Computed values

Formula	Symmetry	System	Theory	Substitution energy E_sub [eV]
Mg2CrMn3S8	#166	P_S center (next to 1 Mg and 3 Mn), 1 in every 16 substituted	r2SCAN meta-GGA	1.43